First-principles data

PBE gives Cu8Cr6Be15 (space group Fm-3m) a volume per atom of 9.7 A^3/atom.
PBEsol predicts that TaFePb2O6 (space group P4/mmm) has a volume per atom of 12.5 A^3/atom.
PET-OMAD-S+D3(BJ) (machine-learned potential) gives W4Se7S (space group Cm) a volume per atom of 18.6 A^3/atom.
MACE-MPA-0 (machine-learned potential) gives AlLuO3 (space group R3c) a volume per atom of 10.2 A^3/atom.